Simulation summary

Compound; Symmetry; Theory; Result; experiment
IrLaGeO; P4/nmm; DFT-r2SCAN; "density 9.43 g/cm³; energy above competing phases -49 meV/atom; cohesive energy 6.44 eV/atom; states at Fermi level 0.18 per eV per atom"; -
Ca3NiSn3; C2/m; DFT-r2SCAN; "density 4.85 g/cm³; energy above competing phases -1 meV/atom; cohesive energy 3.60 eV/atom; states at Fermi level 0.36 per eV per atom"; -
CuPdZr; I4mm; DFT-r2SCAN; "density 8.87 g/cm³; energy above competing phases 5 meV/atom; cohesive energy 5.07 eV/atom; states at Fermi level 0.45 per eV per atom"; -
NaSbI4; C2/m; r2SCAN+rVV10; "density 4.67 g/cm³; energy above competing phases 24 meV/atom; cohesive energy 2.33 eV/atom"; -
La3Ni4Ga4; I-43m; DFT-r2SCAN; "density 7.41 g/cm³; energy above competing phases 23 meV/atom; cohesive energy 4.37 eV/atom; states at Fermi level 0.57 per eV per atom"; -
MgAsSe3; C2/m; r2SCAN+rVV10; "density 4.44 g/cm³; energy above competing phases 55 meV/atom; cohesive energy 3.21 eV/atom"; -
BeZnSn2As4; I-4; r2SCAN+rVV10; "density 5.42 g/cm³; energy above competing phases 5 meV/atom; cohesive energy 3.34 eV/atom"; -
CuGeAsS; R3m; r2SCAN+rVV10; "density 5.10 g/cm³; energy above competing phases -18 meV/atom; cohesive energy 3.84 eV/atom"; -
PdGd; Cmcm; DFT-r2SCAN; "density 9.58 g/cm³; energy above competing phases -62 meV/atom; cohesive energy 4.91 eV/atom; states at Fermi level 0.66 per eV per atom"; -
Ta2Pd3Se8; Pbam; DFT-r2SCAN; "density 7.12 g/cm³; energy above competing phases -47 meV/atom; cohesive energy 4.44 eV/atom"; -
Ca2Rh2As; Fdd2; r2SCAN+rVV10; "density 5.86 g/cm³; energy above competing phases 49 meV/atom; cohesive energy 4.63 eV/atom; states at Fermi level 0.32 per eV per atom"; -
AgNO3; R3c; DFT-r2SCAN; "density 4.49 g/cm³; energy above competing phases -62 meV/atom; cohesive energy 3.51 eV/atom"; AgNO3 (Pbca): density 4.328 g/cm³
Ge3Te2S; P-3m1; r2SCAN+rVV10; "density 5.89 g/cm³; energy above competing phases 101 meV/atom; cohesive energy 3.42 eV/atom"; -
Al2FeVHf2; Cmcm; DFT-r2SCAN; "density 8.70 g/cm³; energy above competing phases 46 meV/atom; cohesive energy 5.23 eV/atom; states at Fermi level 0.72 per eV per atom"; -
Rh3Sm; P63/mmc; DFT-r2SCAN; "density 10.92 g/cm³; energy above competing phases -16 meV/atom; states at Fermi level 0.82 per eV per atom"; -
tetragonal double perovskite GaSr2SbO6; -; DFT-r2SCAN; "density 6.28 g/cm³; energy above competing phases -12 meV/atom; cohesive energy 5.04 eV/atom"; density 6.22 g/cm³ (tetragonal)